Compound, Space group, Method, Real part of the relative permittivity at 633 nm, "Optical dielectric constant (imaginary part, 633 nm)"
Pt3SnBi2, Cmcm, r2SCAN, -16, 19
Zr6MnTe2, P-62m, r2SCAN, 1.4, 24
Sc2Pt2Al3Si, Cm, r2SCAN, 1.3, 22
Ta3AuC2, P63/mmc, r2SCAN, -4.2, 28
Lu2RuRh, Fm-3m, r2SCAN, -5.2, 9.5
ZrAu3, Pmmn, r2SCAN, 1.0, 18
Ca6Pd5, Immm, r2SCAN, -10, 8.5
ZrCrP, P4/nmm, r2SCAN, 3.7, 20
EuRu2Ge2, I4/mmm, r2SCAN, 4.6, 15
Ba3LaAu2Ga6, P6/mmm, r2SCAN, -4.6, 11
Ag3Zn2In, Pmmn, r2SCAN, -20, 26
SrWMnP2, I-4m2, r2SCAN, 6.0, 13
Mg6PtAu2, P-62m, r2SCAN, -19, 17
Sc6Au2CO, Fm-3m, r2SCAN, 8.4, 17
BiAlSe2, C2/c, r²SCAN+rVV10, 11, 8.9
YZrAs2, R-3m, r2SCAN, 6.6, 8.5